DFT results

compound & space group & theory & ΔE_f [eV/atom] \\
\hline
orthorhombic Al₂InGaPSb₃ & Amm2 & PET-MAD-S 1.6 (machine-learned potential) & -0.2 \\
triclinic Cs₂Na₂ZrS₃Se & P1 & AM05 & -1.3 \\